Calculated properties

* monoclinic strontium aluminum fluoride (No. 14): the Bethe-Salpeter equation (on r2SCAN's bands) Bethe-Salpeter binding energy E_b of the first singlet exciton 1.488 eV, singlet–triplet exchange splitting of the lowest exciton 195.8 meV, energy of the first non-dark singlet exciton relative to the lowest singlet 0.000 meV
* orthorhombic Hf3O8Sn (No. 71): the Bethe-Salpeter equation (on r2SCAN's bands) Bethe-Salpeter binding energy E_b of the first singlet exciton 0.380 eV, energy of the first non-dark singlet exciton relative to the lowest singlet 279 meV, singlet–triplet exchange splitting of the lowest exciton 23.3 meV
* tetragonal barium molybdate, gap: HSE06: the Bethe-Salpeter equation (on r2SCAN's bands) Bethe-Salpeter binding energy E_b of the first singlet exciton 2.175 eV, first bright exciton energy above S_1 361 meV, energy of the first non-dark singlet exciton relative to the lowest singlet 165 meV, total oscillator strength per unit volume of the lowest-energy bright exciton 0.35 per nm³, oscillator strength of the first bright exciton along its strongest polarization direction 1.0 per nm³, singlet–triplet exchange splitting of the lowest exciton 326.2 meV
* CrVO4-type thallium(III) phosphate: the Bethe-Salpeter equation (on r2SCAN's bands) Bethe-Salpeter binding energy E_b of the first singlet exciton 0.346 eV, singlet–triplet exchange splitting of the lowest exciton 34.4 meV, energy of the first non-dark singlet exciton relative to the lowest singlet 0.000 meV
* YScO3 (Pnma), gap: G0W0: the Bethe-Salpeter equation (on r2SCAN's bands) Bethe-Salpeter binding energy E_b of the first singlet exciton 0.755 eV, first bright exciton energy above S_1 0.000 meV, energy of the first non-dark singlet exciton relative to the lowest singlet 0.000 meV, total oscillator strength per unit volume of the lowest-energy bright exciton 1.35 per nm³, oscillator strength of the first bright exciton along its strongest polarization direction 4.1 per nm³, singlet–triplet exchange splitting of the lowest exciton 55.8 meV
* monoclinic Al3GaN4 (No. 6): the Bethe-Salpeter equation (on r2SCAN's bands) Bethe-Salpeter binding energy E_b of the first singlet exciton 0.177 eV, first bright exciton energy above S_1 0.000 meV, energy of the first non-dark singlet exciton relative to the lowest singlet 0.000 meV, total oscillator strength per unit volume of the lowest-energy bright exciton 0.47 per nm³, oscillator strength of the first bright exciton along its strongest polarization direction 1.4 per nm³
* rhombohedral Cs4F6Mg (No. 167): the Bethe-Salpeter equation (on r2SCAN's bands) Bethe-Salpeter binding energy E_b of the first singlet exciton 1.132 eV, singlet–triplet exchange splitting of the lowest exciton 91.4 meV, energy of the first non-dark singlet exciton relative to the lowest singlet 0.000 meV, first bright exciton energy above S_1 0.000 meV